{"formula": "AlInO3", "sg": "R32", "case": "+0.5% biaxial strain in the (0001) plane", "xc": "revPBE+D3(BJ)", "average electron effective mass [m₀]": 0.26}
{"formula": "TiMgO3", "sg": "P4mm", "case": "at 15 GPa", "expt.": "TiMgO3 (R-3) at ambient pressure: density 4 g/cm³", "xc": "LDA", "cell parameter a [angstrom]": 3.609, "cell parameter along the c axis [angstrom]": 3.966, "volumetric mass density [g/cm³]": 3.864, "average nearest-neighbor distance [angstrom]": 1.845, "d_min(Ti–first shell) [angstrom]": 1.726, "longest Ti bond length in the first coordination shell [angstrom]": 1.726}
{"formula": "W2Ta2Se5Te3", "sg": "P3m1", "xc": "PBE+SOC", "remark": "doubtful: the average over energy may be far from the value at the Fermi level itself, and can even change the other way", "density of electronic states g(E) within roughly 0.4 eV on either side of the Fermi level [states/eV per atom]": 0.416}
{"formula": "WP2", "sg": "Cmc21", "case": "-1.2% uniaxial strain along [100]", "xc": "LDA", "density of electronic states g(E) within roughly 0.2 eV on either side of the Fermi level [states/eV per atom]": 0.172, "E_strained − E_unstrained [meV/atom]": 1.992, "uniaxial stress (tension positive) [GPa]": -3.590}
{"formula": "ordered Hf0.75Zr0.25Se2", "sg": "C2/m", "case": "-2% biaxial strain in the (100) plane", "xc": "r²SCAN+rVV10", "directional harmonic mean hole mass ⟨1/mh*⟩⁻¹ [m₀]": 0.256}
{"formula": "TlFeLaO4", "sg": "Cmme", "xc": "PBE+U", "cell parameter a [angstrom]": 5.475, "unit cell dimension b [angstrom]": 5.490, "cell parameter along the c axis [angstrom]": 13.21}
{"formula": "Ta3V3C4", "sg": "P-3m1", "case": "at 5 GPa", "xc": "PBE", "computed energy gap [eV]": 0.0}
{"formula": "Al2NP", "sg": "R3m", "case": "+2% biaxial strain in the (0001) plane, other dimensions held", "xc": "PET-OMat-S+D3(BJ) (machine-learned potential)", "lowest Γ-point phonon frequency excluding acoustic modes (imaginary reported as negative) [cm-1]": 150.6}
{"formula": "TaBiBa2O6", "sg": "R-3", "case": "+2% uniaxial strain along [0001]", "xc": "PBEsol", "average strain perpendicular to the loading direction [%]": -0.587}
{"formula": "GaY3C", "sg": "Pm-3m", "xc": "PBE", "enthalpy of formation [eV/atom]": -0.5}
{"formula": "Ni4AgAuSn2", "sg": "P4/mmm", "case": "+1.5% biaxial strain in the (001) plane, other dimensions held", "xc": "MACE-MPA-0 (machine-learned potential)", "E_strained − E_unstrained [meV/atom]": 5.643, "mean biaxial stress (tension positive) [GPa]": 3.896}
{"formula": "NiCoFe2B2", "sg": "Pma2", "case": "+1% biaxial strain in the (001) plane", "xc": "PBEsol", "cell parameter a [angstrom]": 4.232, "unit cell dimension b [angstrom]": 4.993, "cell parameter along the c axis [angstrom]": 4.903, "volumetric mass density [g/cm³]": 8.043, "average nearest-neighbor distance [angstrom]": 2.115, "d_min(Ni–first shell) [angstrom]": 2.130}
{"formula": "Cr2La2SiO9", "sg": "C2/m", "xc": "PBE+U", "enthalpy of formation [eV/atom]": -3.0}
{"formula": "AlF3", "sg": "Pm-3m", "expt.": "AlF3 (R-3c): band gap 11.0 eV (approximate value)", "xc": "HSE06@PBE", "computed energy gap [eV]": 10.0}
{"formula": "B1 LiCl", "case": "+0.8% biaxial strain in the (110) plane", "expt.": "unstrained LiCl (Fm-3m): static permittivity 10.62", "xc": "PBEsol", "static k value": 12}
{"formula": "Zn3Cd4MgO8", "sg": "Pm", "xc": "r²SCAN", "average electron effective mass [m₀]": 0.15}
{"formula": "Ru5Cu3", "sg": "Im-3m", "xc": "SevenNet-l3i5 (machine-learned potential)", "remark": "without LO-TO splitting", "highest-frequency Γ mode without LO–TO splitting [cm-1]": 232}
{"formula": "Al2InN3", "sg": "Cc", "case": "+1.5% biaxial strain in the (010) plane", "xc": "PBEsol", "longest N bond length in the first coordination shell [angstrom]": 2.181, "strain perpendicular to the (010) plane [%]": -1.034}
{"formula": "MgGeP2", "sg": "I-42d", "expt.": "MgGeP2 (sphalerite, F-43m): band gap 2.0 eV", "xc": "PBE", "computed Eg (direct) [eV]": 1.525}
{"formula": "CSi3", "sg": "P3m1", "xc": "LDA", "density of electronic states g(E) within roughly 0.2 eV on either side of the Fermi level [states/eV per atom]": 0.239, "⟨vF⟩ [10⁵ m/s]": 5.571}
{"formula": "Al3MnO6", "sg": "R3", "xc": "PBEsol", "net spin moment [μB/atom]": 0.4}
{"formula": "Sr2SeSO2", "sg": "R3m", "xc": "AM05", "directional harmonic mean hole mass ⟨1/mh*⟩⁻¹ [m₀]": 0.927}
{"formula": "GeSb2Se2Te2", "case": "sheet", "xc": "r²SCAN", "remark": "doubtful", "IP [eV]": 5.8}
{"formula": "Co4V2TiZrSi4", "sg": "Pm", "case": "+1% biaxial strain in the (001) plane", "xc": "PBEsol", "density of electronic states g(E) within roughly 0.4 eV on either side of the Fermi level [states/eV per atom]": 0.827}